Calculated properties

an In vacancy with added 3 H near the interface of amorphous HfO2 on amorphous In2O3 (3.0 Å into the amorphous In2O3 from interface 1) was studied in DFT (r2SCAN) (remark: one site in one model; a metastable level in HSE06; the glass itself may hold the carrier; the same calculation in HSE06 missed its lab check), where its (+3/+2) charge transition level above the a-In2O3 VBM equals 0.05 eV and its (+1/0) charge transition level above the a-In2O3 VBM equals 0.05 eV.